First-principles data

PBE0 gives a Ga_i-S_O pair in beta-Ga2O3 (remark: S_O–Ga_i(+5) may not be converged) a pairing energy (S_O•• + Ga_i••• ⇌ (S_O-Ga_i)•••••, energy cost of separating the pair) of -0.94 eV.